Calculations on the hafnium indium oxide Hf3InO (space group Cmcm, no. 63) ((001) biaxial strain, ε = +3%) with DFT (r2SCAN) yield an electronic density of states near the Fermi level (within about 0.2 eV) of 0.489 states/eV per atom and a mean biaxial stress (tension positive) of 6.085 GPa.
Calculations on the zirconium aluminum silicide Zr6AlSi (space group P-6m2, no. 187) with optB88-vdW yield an electronic density of states near the Fermi level (within about 0.2 eV) of 0.668 states/eV per atom.
With DFT (PBEsol), we obtain for Hf6Al2PN (space group C2/m, no. 12) an electronic density of states near the Fermi level (within about 0.2 eV) of 0.505 states/eV per atom.
Calculations on the tantalum boride Ta3B4 (space group Immm, no. 71) (under uniaxial strain of +1.5% in the [001] direction) with DFT (r2SCAN) yield an electronic density of states near the Fermi level (within about 0.2 eV) of 0.249 states/eV per atom, a strain energy of 3.582 meV per atom and a σ (uniaxial, tension positive) of 7.286 GPa.
Calculations on the Fe-Co-Pt compound Fe3CoPt4 (space group P4/mmm, no. 123) with N12 yield an electronic density of states near the Fermi level (within about 0.2 eV) of 0.790 states/eV per atom, a spin polarization near the Fermi level of -51.23 % and a maximum atom-resolved spin moment of 2.757 μ_B.
Calculations on CuGePSe (space group R3m, no. 160) ((10-10) biaxial strain, ε = +1.5%) with DFT-LDA yield an electronic density of states near the Fermi level (within about 0.2 eV) of 0.190 states/eV per atom and a Fermi velocity averaged over the Fermi surface of 4.029 10⁵ m/s.
Calculations on the magnesium cobalt zinc silicide MgCo2Zn3Si2 (space group P3m1, no. 156) with DFT (PBEsol) yield an electronic density of states near the Fermi level (within about 0.2 eV) of 0.256 states/eV per atom.
Calculations on CoPt4Ni3 (space group I4/mmm) with DFT (PBEsol) yield an electronic density of states near the Fermi level (within about 0.2 eV) of 1.407 states/eV per atom, a spin polarization near the Fermi level of -58.10 %, an isotropic shear modulus μ (Hill approximation) of 108.7 GPa, a Young's modulus E in the Hill approximation of 285.1 GPa, an elastic modulus C11 of 366.6 GPa and an elastic modulus C12 of 207.0 GPa.
Calculations on zinc telluride (space group P63/mmc, no. 194) with DFT (PBEsol) yield an electronic density of states near the Fermi level (within about 0.2 eV) of 0.285 states/eV per atom and a Fermi velocity averaged over the Fermi surface of 5.665 10⁵ m/s.
With DFT (r2SCAN), we obtain for the Ba-La-Pt compound BaLaPt4 (space group F-43m, no. 216) an electronic density of states near the Fermi level (within about 0.2 eV) of 0.656 states/eV per atom, an isotropic shear modulus μ (Hill approximation) of 45.16 GPa, a Young's modulus E in the Hill approximation of 122.0 GPa, an elastic modulus C11 of 186.9 GPa, an elastic modulus C12 of 110.5 GPa and an elastic modulus C44 of 50.50 GPa.
With optB88-vdW, we obtain for the Y-Cu compound YCu (space group Cmcm, no. 63) (constrained to the YAu lattice) an electronic density of states near the Fermi level (within about 0.2 eV) of 0.915 states/eV per atom and a Fermi velocity averaged over the Fermi surface of 2.967 10⁵ m/s.
Calculations on PtCoO2 (space group R-3m) (-1.5% uniaxial strain along [0001]) with DFT (r2SCAN) yield an electronic density of states near the Fermi level (within about 0.2 eV) of 0.105 states/eV per atom, a strain energy of 4.682 meV per atom and a σ (uniaxial, tension positive) of -9.562 GPa.
With hybrid DFT (HSE06), we obtain for the palladium silver selenide Pd5AgSe (space group P4/mmm, no. 123) an electronic density of states near the Fermi level (within about 0.2 eV) of 0.332 states/eV per atom.
Calculations on Sr2Ti2P2OF2 (space group I4/mmm) with DFT-LDA yield an electronic density of states near the Fermi level (within about 0.2 eV) of 0.446 states/eV per atom.
Calculations on the V-Mo compound VMo5 (space group Cmmm, no. 65) with DFT (r2SCAN) yield an electronic density of states near the Fermi level (within about 0.2 eV) of 0.501 states/eV per atom, an isotropic shear modulus μ (Hill approximation) of 118.2 GPa, a Young's modulus E in the Hill approximation of 308.1 GPa, a polycrystalline Poisson's ratio ν (Hill average) of 0.304, a polycrystalline longitudinal sound velocity of 6.590 km/s and a v_t (polycrystal) of 3.499 km/s.
With DFT (r2SCAN), we obtain for FeZnGe2O6 (space group R3, no. 146) an electronic density of states near the Fermi level (within about 0.2 eV) of 0.494 states/eV per atom, a spin polarization near the Fermi level of -99.21 % and a maximum atom-resolved spin moment of 3.648 μ_B.
Calculations on the V-W-Mn compound V2WMn2 (space group R-3m, no. 166) with DFT (PBEsol) yield an electronic density of states near the Fermi level (within about 0.2 eV) of 0.969 states/eV per atom, an isotropic shear modulus μ (Hill approximation) of 115.1 GPa, a Young's modulus E in the Hill approximation of 301.5 GPa, an elastic modulus C11 of 409.6 GPa, an elastic modulus C12 of 177.1 GPa and an elastic modulus C13 of 200.1 GPa.
Calculations on the Ti-W-Mo-Co compound TiWMoCo (space group Imm2, no. 44) (under uniaxial strain of -0.5% in the [010] direction) with DFT (r2SCAN) yield an electronic density of states near the Fermi level (within about 0.2 eV) of 0.717 states/eV per atom, a Fermi velocity averaged over the Fermi surface of 4.177 10⁵ m/s, a spin polarization near the Fermi level of 21.81 % and a maximum atom-resolved spin moment of 1.508 μ_B.
With r2SCAN+rVV10, we obtain for the Ag-Ni compound Ag8Ni (space group I4/mmm, no. 139) ((001) biaxial strain, ε = +1.5%) an electronic density of states near the Fermi level (within about 0.2 eV) of 0.309 states/eV per atom, a strain energy of 1.763 meV per atom and a mean biaxial stress (tension positive) of 1.126 GPa.
Calculations on the Pt-Ag-Au-Ga compound Pt2AgAuGa4 (space group Pm, no. 6) ((010)-plane biaxial strain: +2%, cell clamped out of plane) with optB88-vdW yield an electronic density of states near the Fermi level (within about 0.2 eV) of 0.278 states/eV per atom.
With hybrid DFT (HSE06), we obtain for Sc5AsSe4 (space group Immm, no. 71) an electronic density of states near the Fermi level (within about 0.2 eV) of 0.435 states/eV per atom.
With hybrid DFT (HSE06), we obtain for the barium silver aluminum selenide BaAg2AlSe4 (space group I-42m, no. 121) an electronic density of states near the Fermi level (within about 0.2 eV) of 0.324 states/eV per atom.
With DFT (PBEsol), we obtain for Si3C2 (space group I-4m2, no. 119) an electronic density of states near the Fermi level (within about 0.2 eV) of 0.410 states/eV per atom.
Calculations on Ga2B2N3As (space group P3m1, no. 156) (pressure: 4 GPa) with rev-vdW-DF2 yield an electronic density of states near the Fermi level (within about 0.2 eV) of 0.213 states/eV per atom.
With WC, we obtain for orthorhombic iridium monosilicide ((001) biaxial strain, ε = +0.5%) an electronic density of states near the Fermi level (within about 0.2 eV) of 0.461 states/eV per atom.
Calculations on Ti2MnFeIr2Al2 (space group P-4m2, no. 115) with PBEsol+SOC yield an electronic density of states near the Fermi level (within about 0.2 eV) of 0.578 states/eV per atom, a maximum atom-resolved spin moment of 0.931 μ_B and a largest orbital moment magnitude on any atom of 0.064 μ_B.
With AM05, we obtain for the Cr-Mo-Co compound Cr2MoCo5 (space group Cmmm, no. 65) an electronic density of states near the Fermi level (within about 0.2 eV) of 1.224 states/eV per atom.
With DFT (r2SCAN), we obtain for D1a MoNi4 ((110) biaxial strain, ε = +2%) an electronic density of states near the Fermi level (within about 0.2 eV) of 1.013 states/eV per atom, a strain energy of 8.916 meV per atom and a mean biaxial stress (tension positive) of 6.187 GPa.
Calculations on In3GaNAs3 (space group R3m, no. 160) with LAK yield an electronic density of states near the Fermi level (within about 0.2 eV) of 0.106 states/eV per atom.
With DFT (r2SCAN), we obtain for the Ti-Cu-Al compound Ti4CuAl5 (space group P4/mmm, no. 123) an electronic density of states near the Fermi level (within about 0.2 eV) of 0.653 states/eV per atom.
Calculations on Ge6Si3C (space group R3m, no. 160) ((0001)-plane biaxial strain: +2.4%, cell clamped out of plane) with DFT (PBEsol) yield an electronic density of states near the Fermi level (within about 0.2 eV) of 0.063 states/eV per atom, a strain energy of 13.80 meV per atom and a mean biaxial stress (tension positive) of 4.463 GPa.
With SCAN, we obtain for the Co-Cu-Ag compound Co4CuAg (space group P4/mmm, no. 123) an electronic density of states near the Fermi level (within about 0.2 eV) of 0.710 states/eV per atom, a spin polarization near the Fermi level of -64.17 % and a maximum atom-resolved spin moment of 1.882 μ_B.